Computed values

Formula; Space group; Case; Method; Remark; O vacancy migration barrier along the lowest-energy path (HSE06) [eV]
Tb2Ge2O7; Fd-3m; ion: O, by: vacancy, directions: 1; a search for hops corrected in HSE06 (with a learned potential, which alone relaxed some or all structures); here with no correction for the supercell's size; 0.49